First-principles data

| Compound | Space group | System | Method | Remark | Result |
|---|---|---|---|---|---|
| Nb2CN | Amm2 | - | optB88-vdW | - | density of states within about 0.4 eV of the Fermi energy 0.504 states/eV per atom |
| Pt2NiPdSi4 | Pm | - | SCAN | - | density of states within about 0.4 eV of the Fermi energy 0.256 states/eV per atom |
| ordered Ba0.5Sr0.5NbO3 | P4/mmm | - | DFT-PBEsol | doubtful | density of states within about 0.4 eV of the Fermi energy 0.243 states/eV per atom |
| α-tantalum hemicarbide | - | - | optB88-vdW | - | density of states within about 0.4 eV of the Fermi energy 0.272 states/eV per atom |
| Hf3CN2 | Fmmm | - | DFT-PBE | - | density of states within about 0.4 eV of the Fermi energy 0.224 states/eV per atom |
| NaGa4 | I4/mmm | Cd atom occupying a Na lattice site (Cd_Na), 1 out of 5 | DFT-PBEsol | - | density of states within about 0.4 eV of the Fermi energy 0.265 states/eV per atom |
| Pt2Co3Ni3 | C2/m | - | optB86b-vdW | - | density of states within about 0.4 eV of the Fermi energy 1.287 states/eV per atom; DOS spin polarization near EF -63.60 %; maximum local spin moment 1.686 Bohr magnetons |
| Hf4C3N | R-3m | neutral N antisite on the C site (N_C) (site 1 of 2), 32-atom host supercell | DFT-PBE | - | density of states within about 0.4 eV of the Fermi energy 0.179 states/eV per atom |
| NaCl-type lanthanum monoselenide | - | P atom occupying a Se lattice site (P_Se), 1 out of 16 | DFT-PBE | - | density of states within about 0.4 eV of the Fermi energy 0.607 states/eV per atom |
| titanium ditelluride | - | 2D sheet | DFT-PBEsol | - | density of states within about 0.4 eV of the Fermi energy 0.505 states/eV per atom |
| TaPbS2 | P63/mmc | neutral S vacancy, 32-atom cell | LAK | doubtful | density of states within about 0.4 eV of the Fermi energy 0.306 states/eV per atom |
| CaMg2 | P6_3/mmc | neutral Mg monovacancy (V_Mg) (12-fold site), 36-atom host supercell | WC | - | density of states within about 0.4 eV of the Fermi energy 0.668 states/eV per atom |
| SiC | Pm | B substituting for C (site 2 of 6), 1 in 12 | DFT-r2SCAN | - | density of states within about 0.4 eV of the Fermi energy 0.033 states/eV per atom |
| FeCo5 | Cm | Ru atom occupying a Co lattice site (Ru_Co) (site 6 of 10), Ru doping level: 5% | DFT-PBEsol | - | density of states within about 0.4 eV of the Fermi energy 1.311 states/eV per atom; DOS spin polarization near EF -13.31 %; total spin moment per cell 37.07 Bohr magnetons; maximum local spin moment 2.323 Bohr magnetons |
| Li15Si4 | I-43d | neutral Li monovacancy (V_Li) (13-fold site), 38-atom host supercell | DFT-PBEsol | doubtful | density of states within about 0.4 eV of the Fermi energy 0.297 states/eV per atom |
| α-ZrSi | Pnma | Al substituting for Si, under -1.6% of biaxial strain in the (001) plane, 12.5% Al | DFT-PBEsol | - | density of states within about 0.4 eV of the Fermi energy 0.326 states/eV per atom |